First-principles data

[r2SCAN+rVV10] free-standing (001) slab of polar orthorhombic (Pca21) ZrO2 with 12 cation layers, polar axis [001], adsorbed species: OH⁻ (positive face) and H⁺ (negative face), 1 each per 27 Å² (remark: the same calculation in HSE06 missed its lab check; sensitive to the arrangement of H; the k-mesh can miss a band edge): ionisation energy (from the bulk band edge, polarization's positive face) = 6.90 eV, ionisation energy (from the bulk band edge, polarization's negative face) = 6.54 eV
[HSE06] monoclinic hafnium dioxide (P21/c), B interstitial defect (B_i), total magnetization (μB): 0 for q = +3, 1 for q = +2, metastable minimum for q = +2 (remark: one charge is never the lowest (negative U); from an extrapolated curve; such barriers missed their lab check, and real ones can be far lower): classical capture barrier from the configuration-coordinate curves (electron capture at charge +3) = 0.01 eV, Marcus capture barrier (electron capture at charge +3) = 0.02 eV
[r2SCAN] an O vacancy holding one H in amorphous In-Zn oxide (In:Zn = 1:1), charge +1, with H bonded to Zn at 1.68 Å, Zn at 1.73 Å, In at 2.42 Å, and 2.99 Å from the nearest O (remark: a learned potential made the glass; this method's wavenumbers just missed their lab check): highest harmonic wavenumber of H = 1457 cm-1, Bader charge of H = -0.44 e
[LDA] wurtzite-structure ZnO containing 8.33 at.% sodium and 8.33 at.% yttrium relative to total cations, stress-free, Zn40Na4Y4O48 SQS supercell, one configuration (remark: the same calculation in HSE06 missed its lab check): calculated band gap (counting any defect levels) = 0.95 eV
[transition-state theory on r2SCAN+rVV10] non-crystalline SiO2 with 4.1 surface OH groups per square nanometer, reaction O-H* + HfCp(NMe2)3 → O-Hf(C5H5)(NMe2)2* + HNMe2 (HfCp(NMe2)3 = (cyclopentadienyl)tris(dimethylamido)hafnium) at a full inhibitor layer of (dimethylamino)trimethylsilane (bound by SiMe3(NMe2) + H* → SiC3H9* + C2H7N; 2.8 per nm²), less one molecule per cell,, surface cell area 1.45 nm², p = 10 Pa (remark: not checked against measurements; one patch of a glass that a learned potential made; the slab has a lower form; with estimated vibrations): Arrhenius activation energy of the reaction from the adsorbed state (250 °C) = 0.14 eV, log10 of the prefactor of the reaction from the adsorbed state in s⁻¹ (250 °C) = 11.5, log10 of the rate constant of the reaction from the adsorbed state in s⁻¹ (250 °C) = 10.1, log10 of the reverse rate constant in s⁻¹ (250 °C) = 10.7, log10 of the reaction probability per collision (250 °C) = -2.7
[LAK] orthorhombic Br5C2La4 (Immm), r2SCAN-relaxed structure, a < b < c (remark: without dispersion, so weakly bound layers or chains may lie too far apart): mean Fermi velocity = 4.40 ×10⁵ m/s
[PBEsol] cubic lithium platinum antimonide (Li2PtSb) (F-43m), relaxed using the r2SCAN functional: ballistic conductance per area (across the (001) plane) = 0.637 ×10¹⁵ S/m², ballistic conductance per area (across the (110) plane) = 0.641 ×10¹⁵ S/m², ballistic conductance per area (across the (111) plane) = 0.662 ×10¹⁵ S/m²
[PBEsol on r2SCAN+rVV10 geometries] a free-standing (001) film of 6 cation layers cut from antipolar orthorhombic (Pbca) Hf0.5Zr0.5O2, indexed on a 10.0 × 5.2 × 5.1 Å cell, Hf and Zr in alternate planes, with 2 H2O taken up on each face per 53 Å² cell (remark: not checked against measurements): energy relative to the bulk monoclinic (P21/c) phase and free H2O at 0 K = 164.6 meV per cation, energy of the crystal that it was cut from relative to the bulk monoclinic (P21/c) phase = 41.1 meV per cation
[PBE0-D3(BJ)//ωB97X-D3(BJ)] gaseous PGMEA, name: 1-methoxy-2-propyl acetate (remark: not checked against measurements; not a one-electron transition, so may not be a spectrum's first strong band; the ion is at best metastable): anion vertical detachment energy (the anion is in loosely held pieces) = 3.60 eV
[ωB97X-D3(BJ)] intermediate of the gas-phase ligand exchange Cu(iPr-amd) + BH3 → CuH + BH2N(C(CH3)(NCH(CH3)2))(CH(CH3)2), singlet, with both the old and the new bonds; iPr-amd: N,N'-diisopropylacetamidinate: Cu-N distance (bond that the reaction breaks) = 1.94 Å, Cu-N Mayer bond order (bond that the reaction breaks) = 0.53, B-H distance (bond that the reaction breaks) = 1.28 Å, B-H Mayer bond order (bond that the reaction breaks) = 0.71, Cu-H distance (bond that the reaction forms) = 1.80 Å, Cu-H Mayer bond order (bond that the reaction forms) = 0.28
[ωB97M-V//PBE0-D3(BJ)] gas-phase reaction Nb(NEtMe)5 → Nb(NHMe)(NEtMe)4 + C2H4 (remark: not checked against measurements): reaction enthalpy at 298 K = 71.8 kJ/mol, Gibbs energy of reaction at 298 K and 1 bar = 17 kJ/mol, Gibbs energy of reaction at 500 K and 1 bar = -20 kJ/mol, Gibbs energy of reaction at 700 K and 1 bar = -56 kJ/mol
[r2SCAN] cubic cadmium(II) sulfide (F-43m), extrinsic stacking fault on (111): expansion normal to the fault = -0.009 Å, step in an electron's potential energy across the fault (going towards the cation face) = 0.075 eV
[r2SCAN] H at an interstitial site in low-density amorphous InGaZnO4, ρ = 5.53 g cm⁻³, H sitting 1.54 Å from the Ga it is bonded to, first O neighbour of H at 2.50 Å, defect in the -1 charge state (remark: a learned potential made the glass; this method's wavenumbers just missed their lab check): highest harmonic wavenumber of H = 2024 cm-1, Bader charge of H = -0.37 e
[RPBE//rev-vdW-DF2] *CH3C(N)NCH(CH2)CH2 → *CH3C(N)NCH(CH)CH2 + *H on the Al/Co-terminated CoAl(110) facet: activation barrier from the adsorbed reactant = 0.52 eV
[RPBE ΔSCF on r2SCAN+rVV10 geometries] adsorbate-free Ru(0001), C atom (in C10H24N3W; bonded to 3 H and N; one of 2 alike) of reacted W(NtBu)2(NMe2)2 (split into C10H24N3W (on Ru) and C2H6N (on Ru)), adsorption density 0.63 nm⁻² (remark: its lab check passed, but had no case like this; other products may be lower): core-level C 1s binding energy (from the Fermi level, calibrated to one measured line) = 285.47 eV
[scalar-relativistic LDA] Nb–Ta pair (neutral atoms, isolated), lowest electronic state found, head-on collision, vs. center-of-mass energy (remark: not checked against measurements): distance of closest approach (at 300 eV) = 0.929 Å, distance of closest approach (at 1000 eV) = 0.701 Å, distance of closest approach (at 3000 eV) = 0.518 Å
[r2SCAN+rVV10] wurtzite AlN(0001) thin-film capacitor with its top and bottom Ag(110) electrodes shorted together, single-domain film of 8 cation layers, abrupt interfaces, fcc-Ag coherently strained to the film (remark: not checked against measurements): mean out-of-plane polar cation-anion offset in the bulk = 0.59 Å
[B3LYP-D4/C-PCM with 12 explicit outer waters] aqueous [Si(C6H4O2)(OH)3]⁻, trigonal bipyramidal, singlet, ligand bound by 2 phenolic O; ligand, in any protonation state: catecholate: mean bond length from Si to the ligand's phenolic O = 1.791 Å, mean bond length from Si to hydroxide = 1.693 Å, number of hydrogen bonds donated to the outer waters = 3, number of hydrogen bonds accepted from the outer waters = 7
[r2SCAN] amorphous indium gallium zinc oxide with an atomic ratio of In:Ga:Zn = 1:1:2, 11 non-hydroxyl O atoms (those within 4 Å of the defect) at interstitial H (charge +1; as a hydroxyl; nearest metals Zn at 2.3 Å, In at 2.6 Å, In at 2.8 Å, Ga at 2.8 Å and Zn at 3.3 Å) (remark: not checked against measurements; a learned potential made the glass; without the cell's charged background, about 0.2 eV higher per unit of positive charge): mean initial-state O 1s binding-energy shift (relative to the same atoms without the defect) = 0.10 eV
[r2SCAN+rVV10] otherwise hydrogen-terminated 4H-SiC(000-1) surface with steps one bilayer high, reaction F* + H* → HF(g) (recombinative desorption) at two neighbouring atoms of a step's edge (Si-F and Si-H), surface cell area 2.62 nm² (remark: not checked against measurements; a structure isn't fully relaxed; its electronic state is in doubt): reaction energy (to the separated products) = 4.63 eV
[PBE0-D3(BJ)] gas-phase reaction GeCl(OiPr)3 → Ge(OiPr)3 + Cl: bond dissociation enthalpy at 298 K = 406.6 kJ/mol, reaction entropy at 298 K and 1 bar = 152 J/(mol K)
[rev-vdW-DF2//r2SCAN+rVV10] non-crystalline Al2O3 with 7.2 surface OH groups per square nanometer, tetrakis(tert-butoxo)hafnium adsorbed, 2.22 nm² surface unit cell (remark: not checked against measurements; includes a surface proton's move; one patch of a glass that a learned potential made; the slab has a lower form): molecular adsorption energy (negative if bound) = -1.75 eV
[ωB97M-V//ωB97X-D3(BJ)] gas-phase dissociative ionization e⁻ + GaH(OMe)2 → Ga(OMe)2 + H⁺ + 2 e⁻ (remark: not checked against measurements): thermochemical threshold energy at 0 K = 16.85 eV
[ωB97M(2)//PBE0-D3(BJ)] gas-phase reaction InF → In + F (remark: not checked against measurements; spin-orbit coupling is treated only roughly): bond dissociation enthalpy at 298 K = 520.6 kJ/mol
[harmonic transition-state theory on RPBE//rev-vdW-DF2] Mo3Si(110), Si-terminated: cyclo[CCCHCHCH]* → CCHCHCHC*: log10 of the forward rate constant in s⁻¹ (200 °C) = 1.9, log10 of the forward rate constant in s⁻¹ (300 °C) = 3.8, log10 of the forward rate constant in s⁻¹ (400 °C) = 5.2, log10 of the backward rate constant in s⁻¹ (300 °C) = 6.7
[r2SCAN+rVV10] polar Pca2₁ Hf0.5Zr0.5O2 containing Ba on 3.12% of cation sites together with compensating O-site vacancies on 1.56% of O sites, (001)-oriented film, ε = -1% (biaxial), one Zr16Hf15BaO63 special quasirandom structure, monodomain, x1 along the long cell axis, x3 along P referenced to fluorite (remark: not checked against measurements): elastic constant C11 = 408 GPa, elastic constant C22 = 368 GPa, elastic constant C33 = 379 GPa, elastic constant C23 = 127 GPa, elastic constant C13 = 123 GPa, elastic constant C12 = 164 GPa
[scalar-relativistic r2SCAN] Hg–Bi pair (neutral atoms, isolated), lowest-energy spin-unrestricted solution found: expectation value of S² (1.6 Å apart) = 0.75, expectation value of S² (1.8 Å apart) = 0.75, expectation value of S² (2 Å apart) = 0.75, expectation value of S² (2.2 Å apart) = 0.76, expectation value of S² (2.4 Å apart) = 3.76, expectation value of S² (2.6 Å apart) = 3.77
[HSE06+rVV10 on r2SCAN+rVV10 geometries] one calcium atom on an unsupported, defect-free monolayer of InSe (remark: the same calculation in r2SCAN+rVV10 missed its lab check; may not be converged): energy relative to the free atom (at the transition state for passing through) = -0.48 eV
[r2SCAN-D4//ωB97X-D3(BJ)] gas-phase ion-pair formation e⁻ + GeCl3(Me-amd) → GeCl3⁻ + Me-amd⁺ (rearranged) + e⁻, Me-amd: N,N'-dimethylacetamidinato (remark: not checked against measurements): thermochemical threshold energy at 0 K = 7.60 eV
[DD-PBE0 on HSE06 geometries] diamond cubic silicon (Fd-3m), Ta interstitial defect (Ta_i), charge 0, spin 1/2, about C3v symmetry, nucleus: Si with 4 Si at 2.32 to 2.40 Å and 1 Ta at 2.52 Å, 2.52 Å from the atom with the most spin (remark: sensitive to the k-mesh): net spin on the atom (in its Voronoi cell) = 0.024 electrons
[RPBE//rev-vdW-DF2] cyclo[CH(SiCl3)CHCHCHCH] adsorbed on Si-terminated PtSi(011) (axes b < a < c) (remark: the same calculation in rev-vdW-DF2 missed its lab check on binding energies): harmonic free energy of adsorption at 10 Pa (200 °C) = 0.58 eV, harmonic free energy of adsorption at 10 Pa (300 °C) = 0.89 eV, harmonic free energy of adsorption at 10 Pa (400 °C) = 1.20 eV
[LAK on r2SCAN geometries] amorphous indium-gallium oxide (1:2 In:Ga), In atom (bonded to 5 O; 3.90 Å from the defect) at an O vacancy (charge +2; the missing O was bonded to 1 In and 2 Ga; nearest metals In at 1.9 Å, Ga at 2.0 Å, Ga at 2.1 Å, In at 3.3 Å and In at 3.4 Å) (remark: such values missed their lab check, which had only other elements; a learned potential made the glass; includes a lasting rearrangement of the glass): quadrupole coupling C_Q of ¹¹⁵In = 260 MHz